Simulation summary

Task: estimate the r2SCAN result for half-Heusler TiIrAs (remark: doubtful).
Answer: electron band mass 0.24 m_e